We ran r²SCAN+rVV10 on a C atom (in C2H6N; bonded to 3 H and N; 0.2 Å above the adsorbate-free surface's top heavy atom; one of 2 alike) of reacted Sn(NMe2)4 (split into C7H21N3Sn (with CH3 from the slab, with no bond to the surface) and C2H6N (on Si)) on α-cristobalite SiO2(101) surface with 4.9 Si-CH3 groups per nm² (adsorbed at an areal density of 0.61/nm²) (remark: other products may be lower) and found that its C-H bond length (min) is 1.09 Å, its longest C–H bond is 1.10 Å and its carbon–nitrogen bond length is 1.46 Å. When a C atom (in C6H18N3Si; bonded to 3 H and N; C-N 1.45 Å) of reacted SiH(NMe2)3 (split into C6H18N3Si (on Ru) and H (on Ru)) on clean Ru(0001) (adsorbed at an areal density of 0.99/nm²) is calculated with r²SCAN+rVV10 (remark: other products may be lower), the C-H bond length (min) is 1.09 Å, the longest C–H bond is 1.10 Å and the vertical position with respect to the top non-H surface atom prior to adsorption is 3.7 Å. We ran r²SCAN+rVV10 on a C atom (bonded to 3 H and N; one of 9 alike) of intact adsorbed Ta(NMe2)5 on clean Mo(110) (adsorbed at an areal density of 0.89/nm²) (remark: partly dissociated, with a bond stretched by over 18%; at best metastable, as a reacted form is lower) and found that its C-H bond length (min) is 1.08 Å, its longest C–H bond is 1.11 Å, its carbon–nitrogen bond length is 1.46 Å and its vertical position with respect to the top non-H surface atom prior to adsorption is 2.9 Å.